At the r2SCAN level, In diffusing by the vacancy mechanism in molybdenum carbide MoC (P-6m2) (Mo-site substitutional–vacancy pair, vacancy also on the Mo site) shows a Bader charge on In at the saddle point of 1.20 e, an In magnetic moment at the saddle point of 0 μB, a transition-state relaxation volume of 5.5 Å³, a d_min(In-C) at the TS of 2.28 Å and a d_min(In-Mo) at the TS of 2.80 Å.
At the LC-ωPBE-D3(BJ)/SMD//B3LYP-D4 level, Ge–Ge oxidation in GeH2(GeH3)–GeH3 (Ge cluster model) by HO2⁻(aq) (2 extra explicit waters, c(etchant) = 1 mol/L, oxidation in one step) (remark: this method missed its lab check; ωB97M-V's barriers for Ge and SiGe are far above those from measured etch rates) shows a ΔG‡(25 °C, largest rise from reactants or any earlier minimum) of 151.5 kJ/mol and a log10(k_Eyring/s⁻¹) per bond at 25 °C with 1 mol/L etchant of -13.8.
According to HISS, near-interfacial V_O defect with one S atom added, a-HfO2 on a-InGa3Zn2O8 (depth in a-InGa3Zn2O8 = 0.7 Å, relative to interface 1) (remark: one site in one model; the glass itself may hold the carrier; includes a wider rearrangement of the stack; an unsure charge correction; the same calculation in HSE06 missed its lab check) has a Fermi level above the amorphous InGa3Zn2O8 VBM at which charge states +6 and 0 have equal formation energy of 3.05 eV.
At the HSE06 level, Fe_i in dysprosium oxide Dy2O3 (Ia-3) (remark: a lower state may be missing; this method missed its lab check) shows a highest stable charge state of 3 e.
According to G0W0 from r²SCAN + r²SCAN relaxation energies, Al_i in ordered Hf0.5Zr0.5O2 (P-1) (ordered alloy) (remark: a lower state may be missing; a charge may not be stable; the host's gap may be too narrow; the carriers probably lie mostly on the host's atoms; not converged with the cell's size; not checked against measurements) has a (0/−) CTL above the VBM of 5.22 eV.
According to rev-vdW-DF2, RuH2(PF3)4 adsorbed on PF3-precovered Ru(0001) with 1.9 PF3 per nm² (A = 1.59 nm²) (remark: an adsorbed state may be short-lived; it may split as it lands) has a nearest-neighbour H_ads–Ru_surf distance of 1.94 Å, a longest intra-adsorbate Ru-P bond length of 2.29 Å, a longest intra-adsorbate F-P bond length of 1.58 Å and a longest intra-adsorbate Ru-H bond length of 1.77 Å.
According to r²SCAN+rVV10, the reaction Si2Cl6 → SiCl3* + SiCl3* (dissociative adsorption; SiCl3 = trichlorosilyl) on O-precovered W(110) (0.5 ML, 3-fold hollows, 2×1 overlayer) (surface supercell of 1.13 nm²) (remark: not checked against measurements) has a reaction energy from separated reactants to product of -1.04 eV and a reaction energy at the most stable site found, from separated reactants to product of -2.10 eV.
According to rev-vdW-DF2, Si3H8 adsorbed on the PF3-precovered (2.6 nm⁻²), Ni/Si-terminated NiSi(111) surface (A = 1.16 nm²) (remark: an adsorbed state may be short-lived) has a net atoms-in-molecules (AIM) charge of the adsorbate of 0.09 e, an adsorption-induced work function shift Δφ of -0.40 eV and an ω_max of the adsorbate (harmonic) of 2181 1/cm.
According to RPBE, a single Cu atom adsorbed on Pt(111) at a biaxial strain of −1.5% (remark: not checked against measurements) has a lowest-barrier direction's hop activation energy of 0.154 eV.
According to LC-ωPBE-D3(BJ)/SMD//B3LYP-D4, the aqueous cleavage of the Si-O bond of Si(OH)3-OAs(OH)2 (a cluster model of arsenic-doped oxide) by HF with HCl (3 additional explicit water molecules, 1 M preassociated etchant, associative pathway) (remark: this method missed its lab check) has a Gibbs energy ΔG of the post-reactive complex relative to the reactants at infinite separation (25 °C) of -7.7 kJ/mol.
At the HSE06-D3(BJ) level, the band of the wag of NH2 bonded to Al (mixed with the rock of NH2 bonded to Al; the higher in wavenumber of 2 such; one mode per cell) at the reacting site after the step N-H* + HfCl4 → N-HfCl3* + HCl on AlN(10-10) with 1 ML NH2 atop surface Al and 1 ML H atop surface N (one per site) (simulation cell of 0.9 nm²) (remark: not checked against measurements; this method's intensities are noisy here, and weak ones by twofold or more; the product may have lower forms) shows an integrated IR absorption intensity per cell, polarised along the surface normal of 2.2 km/mol.
According to DD-PBE0, interstitial H in amorphous In-Al-Zn-O with an In:Al:Zn atomic ratio of 3:1:2 (E_F − E_CBM = 0, Δμ = 0 with respect to ½H2) (remark: a learned potential made the glass; not checked against measurements) has a standard deviation among samples of the formation energy at the energetically most favorable site, charge +1 of 0.13 eV and a std. dev. over samples of E_form at the lowest-energy site (charge -1, hydride sites only at charge -1) of 0.10 eV.
According to r²SCAN-D4/SMD//B3LYP-D4 with 12 explicit outer waters, the aqueous equilibrium [Ce(C5H7O2)(H2O)6]³⁺ + H2O ⇌ [Ce(C5H7O2)(OH)(H2O)6]²⁺ + H⁺ (ligand, in any protonation state: acetylacetonate) (remark: the same calculation in ωB97M-V/SMD missed its lab check; the method's mean absolute error on like measurements is 2.6 log units) has an acid ionization constant (pK_a) at 25 °C of 1.9.
At the HSE06-D3(BJ)//r²SCAN+rVV10 with a ωB97M-V cluster correction level, the etch step (*Ge)2(*GeH)Ge(SH) + HF(g) → (*Ge)2GeF(SH) + *GeH2 (HF breaking the Ge-Ge dimer bond) on one-SH-one-H-per-dimer Ge(100)-(2×1) with all SH on the same side of the row (initial-state site: d(Ge–S) = 2.26 Å, d(Ge–Ge) = 2.45, 2.46, 2.50 Å, cell area 1.28 nm²) (remark: not checked against measurements) shows an initial-state adsorption energy E_ads (negative values indicate binding) of -0.41 eV and a reaction energy relative to the separated reactants of -0.43 eV.
According to r2SCAN, an O vacancy in the interface region of SiO2 on relaxed Si0.25Ge0.75(001) (0.1 Å into the Si0.25Ge0.75 from interface 1, total charge 0, reaction: Si-Si + H2 → Si-H + H-Si) (remark: one path at one site in one model; may include a change elsewhere in the stack; not checked against measurements) has an energy at the top of the minimum-energy path relative to the unreacted neutral site and isolated H2 of 2.31 eV and an E_FS − E(site⁰) − E(H2, gas) of 0.31 eV.
According to HSE06 ΔSCF, an O atom (bonded to 3 Hf at 2.01 to 2.07 Å; 2.4 Å from the defect's centre; 1.2 Å into the amorphous HfO2 from the SiO2/HfO2 interface nearest the channel's lower face) at interstitial H (charge -1; 0.3 Å into the amorphous HfO2 from the SiO2/HfO2 interface nearest the channel's lower face) in a stack of HfO2/SiO2 on Si(110) (remark: atoms' shifts narrowly missed their lab check; one small model of the interface) has an O 1s core-level shift relative to the same atom in the defect-free structure of -0.41 eV.